Compound & Symmetry & Method & Result & expt. \\
\hline
AlS2 & P-4m2 & optB86b-vdW & mass per unit volume 2.23 g/cm³; decomposition energy (negative if stable) 302 meV/atom; N(E$_{F}$) 0.41 per eV per atom & - \\
orthorhombic AlSi$_{4}$C$_{4}$N & No. 26 & r2SCAN & E$_{f}$ -0.55 eV per atom & - \\
TlCu12Al11Te12S12 & P1 & B3LYP & E$_{f}$ -0.77 eV per atom & - \\
monoclinic KGd(CO$_{3}$)$_{2}$ & No. 15 & r2SCAN & compression modulus 44 GPa & - \\
MnFeGe & P-62m & r2SCAN & largest local moment 3.32 Bohr magnetons; net magnetization 1.54 T; magnitude of the spin polarization at the Fermi level 67 %; energy of the lowest non-ferromagnetic order relative to the ferromagnetic state 48 meV per magnetic atom & - \\
perovskite BaSnO$_{3}$ & - & r2SCAN & mass per unit volume 7.15 g/cm³; decomposition energy (negative if stable) -35 meV/atom; cohesive energy 5.20 eV per atom & density = 7.23 g/cm³ (calculated from lattice parameter) \\
CaNi8Zn4 & I4/mmm & r2SCAN & E$_{f}$ -0.14 eV per atom & - \\
hexagonal Zr$_{4}$Sb$_{5}$ & No. 193 & r2SCAN & magnetization M 0.00 μB/atom & - \\
trigonal AlSi$_{2}$C$_{2}$N & No. 156 & r2SCAN & E$_{f}$ -0.71 eV per atom & - \\
tetragonal V$_{2}$Ga & No. 129 & r2SCAN & V/N 14.5 A^3/atom & - \\
Cs3BS3 & P21/c & r2SCAN & mass per unit volume 3.52 g/cm³; decomposition energy (negative if stable) -128 meV/atom; cohesive energy 3.69 eV per atom & - \\
(001) tetragonal MnFeCo$_{2}$ surface & No. 129 & r2SCAN & surface formation energy 1.59 J m-2 & - \\